With r2SCAN molecular dynamics, we obtain for the F PKA in AlF₃ (α-AlF3 structure, bonded to 2 Al, 176-atom cell at 0 K, kicked along [0.7 0.3 -1 0.95], 28° from pointing at a bonded neighbour, on a line that passes 0.8 Å from the F atom 5.0 Å ahead, one trajectory after a recoil of 42.8 eV) a distance between the recoiling atom and its original site 30.38 fs into the recoil of 2.47 Å, a distance between the recoiling atom and its original site 45.27 fs into the recoil of 3.19 Å, a distance between the recoiling atom and its original site 67.17 fs into the recoil of 3.55 Å, a distance between the recoiling atom and its original site 103.35 fs into the recoil of 3.81 Å, a distance between the recoiling atom and its original site 150.91 fs into the recoil of 3.65 Å and a distance between the recoiling atom and its original site 227.29 fs into the recoil of 4.18 Å.

With HSE06, we obtain for Rh on Hf's site in HfZrO4 (P-1) (an ordered alloy) (remark: this charge state isn't settled) a nearest-neighbour Rh–O distance, charge state -1 of 1.96 Å, a displacement of Rh from the lattice site in charge state -1 of 0.31 Å, a nearest-neighbour Rh–O distance, charge state -2 of 2.00 Å, a displacement of Rh from the lattice site in charge state -2 of 0.32 Å, a nearest-neighbour Rh–O distance, charge state -3 of 1.99 Å and a displacement of Rh from the lattice site in charge state -3 of 0.89 Å.